Simulation summary

Crystal  Space group  Case  Functional  Remark  E$_{form}$ [eV]
CdZn$_{3}$Se$_{2}$Te$_{2}$  #160  neutral Se vacancy (VSe) (next to 4 Zn), 32-atom supercell, referenced to the pure elements  r2SCAN meta-GGA  -  3.62
HfPt$_{2}$S$_{3}$Se$_{3}$  #156  neutral S vacancy (VS) (site 1 of 3), 36-atom supercell, referenced to the pure elements  HSE06+D3(BJ)  doubtful: it includes the strain energy of another functional's geometry  2.81
Sn3Ge3Si  P1  neutral Ge-on-Sn antisite (site 1 of 6), 42-atom cell, from the pure elements  PET-MAD-S 1.6 (machine-learned potential)  -  -0.03
TaNb$_{2}$MoS$_{8}$  #187  neutral Nb interstitial ($\mathrm{Nb_{i}}$), 48-atom supercell, referenced to the pure elements  r2SCAN+rVV10  doubtful: the cell isn't fully relaxed  -2.37
Ag$_{2}$Zn$_{3}$Al$_{2}$  #12  neutral B in an interstitial position ($\mathrm{B_{i}}$), 28-atom supercell, referenced to the pure elements  MACE-MPA-0 (machine-learned potential)  -  1.55
Sn4Ge3  P1  neutral Ge vacancy (site 6 of 6), 28-atom cell, Sn-rich  SCAN  doubtful: it includes the strain energy of another functional's geometry  1.85
Zr$_{6}$IrSb$_{2}$  #157  neutral Zr vacancy (VZr) (13-fold site), 27-atom supercell, referenced to the pure elements  DFT (PBEsol)  -  2.92
Sr$_{3}$SSe$_{2}$  #164  neutral S vacancy (VS), 24-atom supercell, referenced to the pure elements  rev-vdW-DF2  doubtful: it includes the strain energy of another functional's geometry  5.16
Al$_{7}$P$_{4}$Sb$_{3}$  #146  neutral Al vacancy (VAl) (site 1 of 3), 42-atom supercell, referenced to the pure elements  MS-B86bl  doubtful: it includes the strain energy of another functional's geometry  4.70
In$_{4}$GaAlN$_{6}$  #143  neutral N vacancy (VN) (next to 1 Al and 3 In), 36-atom supercell, referenced to the pure elements  r2SCAN+D3(BJ)  doubtful: it includes the strain energy of another functional's geometry  2.52
HgZn$_{6}$Te$_{7}$  #1  neutral Te vacancy (VTe) (site 2 of 7), 28-atom supercell, referenced to the pure elements  HSE06 hybrid DFT  -  3.28
MnPt8  I4/mmm  neutral Mn-on-Pt antisite (next to 1 Mn and 11 Pt), 27-atom cell, Pt-rich  r2SCAN meta-GGA  -  0.69
In$_{3}$GaP$_{2}$Sb$_{2}$  #6  neutral P vacancy (VP) (next to 2 Ga and 2 In), 32-atom supercell, referenced to the pure elements  r2SCAN meta-GGA  -  1.40
ordered Mg$_{0.75}$Zn$_{0.25}$O  #15  neutral O vacancy (VO) (next to 4 Mg and 2 Zn), 32-atom supercell, referenced to the pure elements  DFT (PBEsol)  -  5.50
Cd$_{2}$HgSTe$_{2}$  #119  neutral Cd-on-Te antisite defect (CdTe), 30-atom supercell, referenced to the pure elements  DFT (PBEsol)  -  2.11
Ca$_{2}$InBi$_{5}$  #139  neutral Bi vacancy (VBi) (next to 8 Bi and 4 Ca), 32-atom supercell, referenced to the pure elements  TM  doubtful: it includes the strain energy of another functional's geometry  0.76